Q: What does ωB97X-D3(BJ) give for the gas-phase ligand exchange NbH3Cp2 + Zn(C2H5)2 → NbH2(C2H5)Cp2 + ZnH(C2H5)?
A: The Nb-C distance (new bond in the first product) is 2.29 Å, the Nb-C Mayer bond order (new bond in the first product) is 0.97, the Hirshfeld charge on the Nb in the first product is 0.48 e, the Zn-H distance (new bond in the second product) is 1.54 Å, the Zn-H Mayer bond order (new bond in the second product) is 0.94 and the Hirshfeld charge on the Zn in the second product is 0.41 e.